Calculated properties

a-SiO₂ with 4.1 OH/nm², reaction O-H* + BCl3 → O-BCl2* + HCl (first ligand exchange), cell cross-section 1.45 nm² parallel to the surface / RPBE//r2SCAN+rVV10 (remark: r2SCAN+rVV10 missed its lab check on barriers; one patch of a glass that a learned potential made) / Ea,rev (largest minimum-to-saddle rise): 0.58 eV